Simulation summary

| Compound | System | Functional | Remark | Rice-Wang ΔW_sep per solute, most favorable free-surface site on either side of the fracture (< 0 embrittling) [eV] |
|---|---|---|---|---|
| Zn at the Σ11 (332)[1-10] symmetric tilt grain boundary in bcc Mo | one solute atom per 0.93 nm² | PBEsol | only its sign in r2SCAN was checked against measurements | -0.94 |